Simulation summary

Crystal & Symmetry & Method & Volume per atom [Å^3/atom] \\
\hline
Ru2NiAl3 & P-3m1 & HSE12s & 12.5 \\
Ta2Mo2S7Se & P3m1 & r2SCAN+rVV10 & 18.9 \\